compound, symmetry, theory, remark, energy of mixing from PbSnS2 and PbSnTe2 in the P4/mmm structure [meV/atom]
PbSnTeS, Pmmm, DFT (PBEsol), doubtful: the cell and its end members may not have kept one structure, 84.89